At the r2SCAN-D4//ωB97X-D3(BJ) level, the gas-phase protolysis SiH2I2 + CH3OH → SiHI2OCH3 + H2 (remark: the same calculation in ωB97M-V missed its lab check on activation energies) shows an activation enthalpy ΔH‡ at 298 K for the singlet pathway from isolated reactants of 99.4 kJ/mol. At the r2SCAN ΔSCF level, a Ga atom (neighbours O at 1.83, 1.86 and 1.96 Å; H at 1.55 Å; nearest metal Ga at 3.06 Å; 1.55 Å from the defect) at an O vacancy holding one H (charge -1; as H on metal; the missing O was bonded to 2 Ga and 1 Zn; nearest metals Ga at 2.0 Å, Ga at 2.2 Å, In at 2.6 Å, Zn at 2.6 Å and Ga at 3.3 Å) in underdense amorphous InGaZnO₄ of density 5.24 g/cm³ (remark: not checked against measurements; a learned potential made the glass; it may ionize in a larger cell; metals trap two of the electrons, and in HSE06 such forms are almost never as stable as charge +1; without the cell's charged background, about 0.2 eV higher per unit of positive charge) shows a Ga 2p chemical shift in binding energy, referenced to the average of all Ga sites in the defect-free film of -0.36 eV. At the r2SCAN level, Cu solute atom at an Pt lattice site, coherent TB on (111), in platinum (Pt) (Fm3̄m) shows a QTAIM charge of Cu in the site adjacent to the fault plane of 0.48 e, a dNN(Cu), site closest to fault plane of 2.752 angstrom, a QTAIM charge of Cu at a site remote from the fault of 0.48 e, a nearest-neighbor distance of Cu far from the fault of 2.74 angstrom and a relaxation volume far from the fault of -3.3 Å³. According to ωB97M-V//ωB97X-D3(BJ), the gas-phase dissociative electron attachment e⁻ + BH2(tBu) → BH2⁻ + tBu (remark: not checked against measurements; a ground state's spin is unsure) has a 0 K thermochemical limit for the reaction of 3.85 eV. According to RPBE, In impurity at the (101̄1) symmetric tilt boundary with [12̄10] tilt axis in hexagonal close-packed Ru (one solute atom per 0.66 nm²) (remark: only its sign in r2SCAN was checked against measurements) has a Rice-Wang embrittlement energy per solute atom, signed negative for embrittlers and positive for cohesion enhancers, solute at its lowest-energy site on either fracture surface of -2.18 eV. According to BEEF-vdW on rescaled rev-vdW-DF2 geometries, atomic C on the Pd(100) surface (1.6 C atoms/nm², most stable site) (remark: the same calculation in rev-vdW-DF2 missed its lab check on pure metals) has an E_ads = E(slab + C) − E(slab) − [E(CH₄, gas) − 2 E(H₂, gas)] of 1.11 eV. According to transition-state theory on HSE06-D3(BJ)//r2SCAN+rVV10 with a CCSD(T) cluster correction, the reaction SiH3CH3(g) → SiH2CH3* + H* (dissociative adsorption) at two bonded surface atoms (bare Si and bare Si) on otherwise H-covered Si(110) (1.25 nm² cell) (remark: r2SCAN+rVV10 missed its lab check on barriers) has a log10 of the rate in s⁻¹ per unoccupied site for gas-phase reactant at 1 Torr crossing the barrier at 400 °C of 0.8, a log10 of the rate in s⁻¹ per unoccupied site for gas-phase reactant at 1 Torr crossing the barrier at 600 °C of 1.0, a log10 of the rate in s⁻¹ per unoccupied site for gas-phase reactant at 1 Torr crossing the barrier at 800 °C of 1.1, a log10 of the rate in s⁻¹ per unoccupied site for gas-phase reactant at 1 Torr crossing the barrier at 1000 °C of 1.3, a log10 of the rate constant in s⁻¹ from the adsorbed state at 400 °C of 8.7 and a log10 of the rate constant in s⁻¹ from the adsorbed state at 600 °C of 9.5. According to r2SCAN+rVV10 on rescaled r2SCAN geometries, P bound to the Ni vacancy in nickel monoaluminide (NiAl) (Pm3̄m) (P next to 8 Al and 6 Ni) (remark: not checked against measurements) has an interstitial P–vacancy binding energy without zero-point correction (positive = attractive) of 3.27 eV and a vacancy trap binding energy for the phosphorus interstitial (attraction positive, r2SCAN ZPVE included) of 3.30 eV. At the r2SCAN on r2SCAN+rVV10 geometries level, a surface Mo atom (bonded to 2 H and 10 Mo, and to P of the adsorbate; 0.1 Å above the adsorbate-free surface's top heavy atom) beside intact adsorbed PH3 on clean (110) surface of molybdenum (coverage 0.89 per nm²) (remark: at best metastable, as a reacted form is lower) shows a Bader charge on Mo in the ground state of 0.08 e and a final-state partial charge on Mo from Bader analysis, including the charge of the core hole of -0.35 e. At the rev-vdW-DF2 level, the fragmentation of adsorbed CH₂NH₂ into CH₂ and NH₂ adspecies on Si-terminated t-WSi₂(112) (remark: this method missed its lab check) shows an Ea from the adsorbed reactant of 0.97 eV. According to HSE06, a vacancy–vacancy defect pair (Vac_O–Vac_In) in c-indium oxide (charge 0, spin 1/2, on the In site with 6 O at a mean 2.19 Å, about C1 symmetry, nucleus: In with 6 O at 2.05 to 2.28 Å, 2.28 Å from the atom with the most spin) (remark: this charge is never the stable one) has an atomic spin population (Voronoi partitioning) of -0.005 electrons, a Ns↑ − Ns↓ in the atom's PAW sphere of -0.002 electrons, a p-projected spin magnetization within the atom's PAW sphere of -0.005 electrons and a d-projected spin magnetization within the atom's PAW sphere of -0.001 electrons. According to ωB97X-D3(BJ), gaseous MnMe(CO)2 (name: dicarbonyl(methyl)manganese) has an energy of zero-point vibrations of 1.314 eV. At the r2SCAN-D4//ωB97X-D3(BJ) level, the gas-phase ion-pair formation e⁻ + Rh(acac)(C2H4)2 → Rh(C2H4)2⁺ + acac⁻ + e⁻ (acac: acetylacetonato) (remark: not checked against measurements; a ground state's spin is unsure) shows a 0 K thermochemical limit for the reaction of 7.99 eV. At the r2SCAN level, Sn on Ga's site with added F near the interface of amorphous SiO₂ on amorphous InGaZnO₄ (model 2) (3.9 Å into the amorphous InGaZnO4 from interface 1) (remark: one site in one model; not checked against measurements) shows a binding energy (positive if bound) relative to interstitial F 7.0 Å into the amorphous InGaZnO₄, Fermi level at the VBM of amorphous InGaZnO₄ of -0.59 eV, a F dissociation energy to interstitial F 7.0 Å into a-InGaZnO₄, EF at mid-gap of a-InGaZnO₄ of -0.04 eV and an EB, positive when bound, relative to interstitial F 7.0 Å deep in amorphous InGaZnO₄, EF = E_CBM of amorphous InGaZnO₄ of -0.04 eV. According to r2SCAN+rVV10, the reaction Ni* + Hhfac(g) → Ni(hfac)* + H* (on O) at a top Ni atom (originally bonded to 5 O) on bare NiO(100) (1.38 nm² cell) (remark: not checked against measurements) has a reaction energy of the ligand's uptake of -2.08 eV. According to HSE06 on r2SCAN geometries, an In atom (neighbours O at 2.07, 2.10, 2.12 and 2.17 Å; nearest metal Ga at 2.99 Å; 2.06 Å from the defect) with the most spin in its sphere at an O vacancy (charge +1; the missing O was bonded to 3 In and 1 Ga; nearest metals In at 2.1 Å, In at 2.2 Å, In at 2.5 Å, Ga at 3.2 Å and Ga at 3.2 Å) in amorphous In-Ga oxide (In:Ga = 1:1) (remark: a learned potential made the glass; this form is never the stable one in HSE06) has a Ns↑ − Ns↓ in the atom's PAW sphere of 0.079 electrons, a p-projected spin density integrated over the atomic PAW sphere of 0.058 electrons and a local d spin magnetization in the PAW sphere of 0.008 electrons. At the PBEsol level, the band of the bend of GeH bonded to three Ge (2 modes per cell) at the reacting site before the step Ge-H* + HfCl4 → Ge-Cl* + HfHCl3 on (2×1)-reconstructed Ge(100) surface with each dimer atom capped by a single H (1.3 nm² cell) (remark: not checked against measurements) shows an infrared intensity per cell for polarization perpendicular to the surface of 0.2 km/mol. At the transition-state theory on rev-vdW-DF2//r2SCAN+rVV10 level, the reaction Mo(CO)6 → Mo(CO)5* + CO at a full inhibitor layer of bis(dimethylamino)dimethylsilane (bound by SiMe2(NMe2)2 + H* → SiC4H12N* + C2H7N; 2.1 per nm²) on amorphous SiO₂ with 4.1×10¹⁴ OH/cm² (1.45 nm² cell, gas at 10 Pa) (remark: not checked against measurements; one patch of a glass that a learned potential made; the slab has a lower form; with estimated vibrations) shows a log10 of the site-normalized net reaction rate in s⁻¹ at 150 °C, with competing channels neglected of -15.0, a log10 of the site-normalized net reaction rate in s⁻¹ at 250 °C, with competing channels neglected of -12.1 and a log10 of the site-normalized net reaction rate in s⁻¹ at 350 °C, with competing channels neglected of -10.1. According to r2SCAN, a Ga dangling bond back-bonded to three N atoms near the interface of SiO₂ on the polar faces of GaN (0.7 Å into the GaN from interface 1, the Ga face, (0001), of GaN against SiO2, total charge 0, reaction: among the atoms of Ga• + HF, a step that breaks N-Ga, Ga-F and O-H and forms Ga-H, Ga-F and Ga-O) (remark: one path at one site in one model; a more direct path may be much lower; more than one step, with one saddle converged; not checked against measurements) has a forward reaction barrier of 1.80 eV and a reverse activation energy of 0.61 eV. At the PBE0-D3(BJ) level, the gas-phase reaction Ta(NtBu)(NEtMe)3 + HF → Ta(NtBu)F(NEtMe)2 + HNEtMe (remark: not checked against measurements; the reactants first form a complex; the barrier from the reactants' complex may be much higher) shows a one-step barrier height in enthalpy at 298 K with respect to the free reactants of -35.8 kJ/mol and a ΔS^‡ of the elementary step at 298 K and 1 bar, vs. separated reactants of -158 J/(mol K). According to HSE06 on r2SCAN+rVV10 geometries, a bilayer of GaSe-type Ga2SSe (Se-Ga-Ga-S from the bottom) on H-MoTe2 in AbA BaaB stacking (sites lettered from the bottom, anions in capitals, strained to a common lattice) (remark: not checked against measurements) has a calculated band gap of 1.35 eV. At the HSE06-D3(BJ)//r2SCAN+rVV10 level, the reaction N-H* + Hf(NO3)4 → N-Hf(NO3)3* + HNO3 at a full inhibitor layer of acetic acid (bound by AcOH + NH2* → C2H3O2* + NH3; 4.3 per nm²), less one molecule per cell, on a-Si₃N₄ with an areal density of 4.3 per nm² for NH₂ and 4.3 per nm² for NH (1.16 nm² cell) (remark: not checked against measurements; its edge-sharing tetrahedra may be unusually reactive; one patch of a glass that a learned potential made; the slab has a lower form) shows a transition-state level, with the zero of energy at the separated reactants of 0.20 eV, an Ea from the adsorbed state of 1.35 eV, a ΔE‡ shift of the TS level by the inhibitor (inhibited − uninhibited, best site on each) of 1.00 eV, a reaction energy to the adsorbed products, relative to the separated reactants of -0.71 eV and an overall reaction energy, separated reactants to separated products of -0.24 eV. According to r2SCAN, a Zn atom (bonded to 4 O; 3.77 Å from the defect) at interstitial H (charge +1; as a hydroxyl; nearest metals Zn at 2.4 Å, Zn at 2.6 Å, Zn at 2.9 Å, In at 2.9 Å and In at 3.4 Å) in non-crystalline In–Ga–Zn oxide with [In]:[Ga]:[Zn] = 1:1:2 (remark: such values missed their lab check; a learned potential made the glass) has a C_Q(⁶⁷Zn) of 21.0 MHz and a η (EFG) of 0.31. At the LAK on r2SCAN geometries level, an In atom (neighbours O at 2.04, 2.10, 2.13, 2.15 and 2.28 Å; nearest metal Zn at 2.91 Å; 2.52 Å from the defect) at interstitial H (charge 0; as H on metal; nearest metals Zn at 1.7 Å, In at 2.5 Å, Zn at 3.1 Å, In at 3.1 Å and In at 3.3 Å) in non-crystalline In–Ga–Zn oxide with [In]:[Ga]:[Zn] = 5:1:6 (remark: a learned potential made the glass; the structure isn't a minimum in HSE06; the isotropic part lacks core polarization; this form is never the stable one in HSE06) shows an a_iso(¹¹⁵In) of -100 MHz, a principal ¹¹⁵In hyperfine coupling constant of least magnitude of -88.0 MHz, a ¹¹⁵In hyperfine coupling tensor principal component (intermediate in magnitude) of -105 MHz and a ¹¹⁵In A-tensor principal value (largest by absolute value) of -107 MHz.